Calculated properties

Formula; Space group; System; Method; Remark; Result
InGaZnO4; No. 10; (V(In) + Sn(In)) complex, -2 charge state, on one indium site having 6 bonds to oxygen of 2.15–2.21 Å and another having 6 such bonds of 2.17–2.23 Å, gallium and zinc arranged in rows; r²SCAN; -; Bader atomic charge at a single In site (distance to defect centre: 4.9 Å) 1.93 e
CuAu-I ordered InGaAs2; -; point defect C(As), In and Ga in alternate (001) planes (the real alloy is mostly random), charge -1, atom: In with 1 C at 2.26 Å and 3 As at 2.66 to 2.69 Å, 2.3 Å from the defect; r²SCAN; -; "net Bader charge on In in the ground state 0.82 e; In Bader charge variation ΔQ with respect to the perfect lattice 0.11 e"
zinc-blende InP; No. 216; point defect P(In), in the q = 0 charge state; r²SCAN; -; mean QTAIM charge q(In) of 3 atoms 4.7 Å from the centre of the defect 0.80 e
Ru; No. 194; In substituting for Ru at the unstable stacking fault for 1/3[-12-10] slip on (10-10); r²SCAN; -; "QTAIM charge of In in the site adjacent to the fault plane 0.58 e; nearest-neighbour distance of In at the site closest to the fault plane 2.6 angstrom; Bader charge on In in the bulk-like region far from the fault 0.58 e; d_NN(In) far from the fault 2.717 angstrom; relaxation volume at a bulk-like site far from the fault plane 5.9 Å^3"
Si; Fd-3m; In on Si's site at the coherent twin boundary on (111), charge 0, with its carrier, as in a heavily doped crystal; r²SCAN (VASP); -; "QTAIM charge of In in the site adjacent to the fault plane 0.2 e; minimum In–Si separation for the site nearest the fault plane 2.523 angstrom; off-center displacement of In at the site closest to the fault plane 0.02 angstrom; Bader charge on In in the bulk-like region far from the fault 0.2 e; shortest In–Si bond length far from the fault 2.515 angstrom; off-center displacement of In far from the fault 0.01 angstrom"
In_Ta in a-Ru50Ta50; -; mean value over the sites sampled; r²SCAN; a learned potential made the glass; "Bader charge on the In atom 0.20 e; V_Bader(In) 16.6 Å^3; magnetic moment of the indium atom, m(In) 0.0 μ_B; distance between In and the closest atom 2.73 angstrom"
In_i in amorphous Ta2O5; -; charge state +3, averaged over cells; r²SCAN; a learned potential made the glass; "atoms-in-molecules charge of In in the pre-migration state 2.03 e; total magnetic moment in the initial state of migration 0 μ_B; d_NN(In) in the initial state of migration 2.06 angstrom; strain energy of the amorphous host at the initial state of the hop 3.54 eV"
In_Ta in a-TaN; -; mean value over the sites sampled; r²SCAN; a learned potential made the glass; "Bader charge on the In atom 0.98 e; V_Bader(In) 14.4 Å^3; magnetic moment of the indium atom, m(In) 0.0 μ_B; distance between In and the closest atom 2.16 angstrom"
bixbyite In2O3; -; point defect Se(O), in the q = +2 charge state; r²SCAN; -; "Bader atomic charge at a single In site (distance to defect centre: 3.3 Å) 1.94 e; mean QTAIM charge q(O) of 2 atoms 3.3 Å from the centre of the defect -1.27 e; Bader atomic charge at a single In site (distance to defect centre: 3.4 Å) 1.94 e; mean QTAIM charge q(O) of 2 atoms 3.4 Å from the centre of the defect -1.27 e; Bader atomic charge at a single O site (distance to defect centre: 3.5 Å) -1.27 e; Bader atomic charge at a single O site (distance to defect centre: 3.9 Å) -1.26 e"
NiAl; No. 221; vacancy-assisted In migration, substitutional on the Al site, paired with V_Al; r²SCAN; -; "Bader charge on In at the saddle point 0.27 e; magnetic moment of In at the transition state 0.0 μ_B; saddle-point relaxation volume 7.2 Å^3; closest In-Ni contact in the saddle-point configuration 2.55 angstrom; closest In-Al contact in the saddle-point configuration 2.85 angstrom"
one indium atom on an unsupported, defect-free monolayer of 1T-SnS2; -; where the atom settles on the sheet; r²SCAN+rVV10; -; "Bader charge on the In atom 0.69 e; shortest In-S distance 2.90 angstrom"
bare Cu(111) surface; -; "In atom (in C6H15InN; bonded to 2 C, and to 3 Cu of the surface) of reacted (3-dimethylaminopropyl)dimethylindium (split into C6H15InN (on Cu) and CH3 (on Cu)), adsorbed at a surface density of 1.14 × 10¹⁴ per cm²"; r²SCAN on r²SCAN+rVV10 geometries; other products may be lower; "net Bader charge of the indium atom in the ground state 0.85 e; net Bader charge of the core-ionized indium atom, core-hole charge included 0.87 e; Bader electrons gained by the adsorbate upon core-hole creation (overestimates the charge transfer) 0.96"
lone In atom on a substrate-free pristine InSe single layer; -; where the atom settles on the sheet; r²SCAN+rVV10; -; "Bader charge on the In atom 0.67 e; shortest In-Se distance 3.06 angstrom"
one In atom on a free-standing trigonal-prismatic (1H) MoS2 monolayer missing two adjacent S atoms from its upper face; -; landing site when arriving from above; r²SCAN+rVV10; -; "Bader charge on the In atom 0.56 e; site-projected moment of In (Hirshfeld scheme) 0.01 μ_B; net spin magnetization 1 μ_B; shortest In-S distance 3.12 angstrom; shortest In-Mo distance 3.37 angstrom"
AlN; P63mc; In on Al's site at the prismatic stacking fault on (11-20), with a shift of 1/2[1-101], charge 0; r²SCAN; -; "QTAIM charge of In in the site adjacent to the fault plane 1.54 e; nearest-neighbour distance of In at the site closest to the fault plane 2.052 angstrom; Bader charge on In in the bulk-like region far from the fault 1.56 e; d_NN(In) far from the fault 2.093 angstrom; relaxation volume at a bulk-like site far from the fault plane 9.0 Å^3"
1T-PtSe2 monolayer, free-standing, with one top-side Se point vacancy and one In atom; -; landing site when arriving from above; r²SCAN+rVV10; -; "Bader charge on the In atom 0.55 e; site-projected moment of In (Hirshfeld scheme) 0.04 μ_B; net spin magnetization 1 μ_B; shortest In-Pt distance 2.96 angstrom"
Rh; No. 225; indium replacing rhodium at the intrinsic stacking fault on the (111) plane; r²SCAN; -; "QTAIM charge of In in the site adjacent to the fault plane 0.81 e; nearest-neighbour distance of In at the site closest to the fault plane 2.732 angstrom; Bader charge on In in the bulk-like region far from the fault 0.81 e; d_NN(In) far from the fault 2.73 angstrom; relaxation volume at a bulk-like site far from the fault plane 5.4 Å^3"
hydroxylated α-cristobalite SiO2(101) (single silanols, 4.9 OH/nm²); -; "In atom (in C2H6In; bonded to 2 C, and to 2 O of the surface) of the adsorbed product of the step O-H* + InMe3 → O-InMe2* + CH4, adsorbed at a surface density of 0.61 × 10¹⁴ per cm²"; r²SCAN on r²SCAN+rVV10 geometries; the product may have lower forms; "net Bader charge of the indium atom in the ground state 1.41 e; net Bader charge of the core-ionized indium atom, core-hole charge included 1.82 e; Bader electrons gained by the adsorbate upon core-hole creation (overestimates the charge transfer) 0.18"
gaseous indium triiodide (InI3); -; In atom (bonded to 3 I), in the isolated-molecule limit; r²SCAN on r²SCAN+rVV10 geometries; -; "net Bader charge of the indium atom in the ground state 1.09 e; net Bader charge of the core-ionized indium atom, core-hole charge included 1.25 e"
amorphous SiBCN with 8% H and one added In atom; -; charge state +1, averaged over cells; r²SCAN; the glass is a bond-switching model; "atoms-in-molecules charge of In at the migration TS 0.79 e; M_tot at the migration TS 0 μ_B; NN distance of In (migration transition state, TS) 2.42 angstrom; saddle-point strain energy of the amorphous network during migration 0.43 eV"
one In atom on free-standing monolayer h-BN with a six-atom hole (one ring); -; where it lands; r²SCAN+rVV10; -; "Bader charge on the In atom 0.85 e; site-projected moment of In (Hirshfeld scheme) 0.13 μ_B; net spin magnetization 1 μ_B; shortest In-N distance 2.16 angstrom; shortest In-B distance 2.48 angstrom"
gaseous isopropoxodimethylindium (InMe2(OiPr)); -; In atom (bonded to O and 2 C), in the isolated-molecule limit; r²SCAN on r²SCAN+rVV10 geometries; -; "net Bader charge of the indium atom in the ground state 1.32 e; net Bader charge of the core-ionized indium atom, core-hole charge included 1.70 e"
clean Ge(100)-p(2×2) with buckled dimers; -; "In atom (in C2H6In; bonded to 2 C, and to Ge of the surface) of reacted InMe3 (split into C2H6In (on Ge) and CH3 (on Ge)), adsorbed at a surface density of 0.78 × 10¹⁴ per cm²"; r²SCAN on r²SCAN+rVV10 geometries; other products may be lower; "net Bader charge of the indium atom in the ground state 0.97 e; net Bader charge of the core-ionized indium atom, core-hole charge included 1.12 e; Bader electrons gained by the adsorbate upon core-hole creation (overestimates the charge transfer) 0.57"
one excess In atom in methyl-terminated silicate glass (SiCOH) having 2 methyl groups per 3 Si atoms; -; q = 0, ensemble mean over amorphous models, lowest-energy site in each; r²SCAN; the glass is a bond-switching model; "Bader charge on the In atom 0.15 e; net spin magnetization 1 μ_B"
NiSi; No. 62; vacancy-assisted In migration, replacing silicon, paired with a silicon vacancy, b the shortest and c the longest axis; r²SCAN; -; "Bader charge on In at the saddle point 0.61 e; magnetic moment of In at the transition state 0.0 μ_B; saddle-point relaxation volume 8.1 Å^3; closest In-Ni contact in the saddle-point configuration 2.43 angstrom; closest In-Si contact in the saddle-point configuration 2.70 angstrom"
Si-terminated bare CoSi2(111) surface (outermost trilayer Si-Co-Si); -; In atom (bonded to 3 Cl, and to Co and Si of the surface) of intact adsorbed InCl3, adsorbed at a surface density of 0.91 × 10¹⁴ per cm²; r²SCAN on r²SCAN+rVV10 geometries; at best metastable, as a reacted form is lower; "net Bader charge of the indium atom in the ground state 1.14 e; net Bader charge of the core-ionized indium atom, core-hole charge included 1.29 e; Bader electrons gained by the adsorbate upon core-hole creation (overestimates the charge transfer) 0.81"
interstitial In atom in hydrogenated amorphous carbon (a-C:H) containing 36 at.% H; -; q = +1, ensemble mean over amorphous models, lowest-energy site in each; r²SCAN; the glass is a bond-switching model; "Bader charge on the In atom 0.72 e; net spin magnetization 0 μ_B"
gaseous trimethylindium (InMe3); -; In atom (bonded to 3 C), isolated molecule; r²SCAN on r²SCAN+rVV10 geometries; -; "net Bader charge of the indium atom in the ground state 1.19 e; net Bader charge of the core-ionized indium atom, core-hole charge included 1.56 e"
C; No. 227; indium replacing carbon at the intrinsic stacking fault on the (111) plane, in the q = -1 charge state; r²SCAN (VASP); -; "QTAIM charge of In in the site adjacent to the fault plane 1.3 e; minimum In–C separation for the site nearest the fault plane 1.899 angstrom; off-center displacement of In at the site closest to the fault plane 0.02 angstrom; Bader charge on In in the bulk-like region far from the fault 1.3 e; shortest In–C bond length far from the fault 1.895 angstrom; off-center displacement of In far from the fault 0.01 angstrom"
Al; No. 225; indium replacing aluminum at the intrinsic stacking fault on the (111) plane; r²SCAN (VASP); -; "QTAIM charge of In in the site adjacent to the fault plane -0.7 e; minimum In–Al separation for the site nearest the fault plane 2.885 angstrom; off-center displacement of In at the site closest to the fault plane 0.01 angstrom; Bader charge on In in the bulk-like region far from the fault -0.8 e; shortest In–Al bond length far from the fault 2.884 angstrom; off-center displacement of In far from the fault 0.00 angstrom"
monoclinic HfO2; No. 14; (V(O) + In(Hf)) complex, charge -1, on the O site with 3 Hf at 2.04 to 2.14 Å, atom: In with 4 O at 2.18 to 2.45 Å, part of the defect; r²SCAN; -; net Bader charge on In in the ground state 0.95 e
GaSb; No. 216; In replacing Ga at the coherent twin interface with (111) twin plane, twinned by rotation, not reflection, net charge 0; r²SCAN; -; "QTAIM charge of In in the site adjacent to the fault plane 0.50 e; nearest-neighbour distance of In at the site closest to the fault plane 2.791 angstrom; Bader charge on In in the bulk-like region far from the fault 0.50 e; d_NN(In) far from the fault 2.788 angstrom; relaxation volume at a bulk-like site far from the fault plane 12.0 Å^3"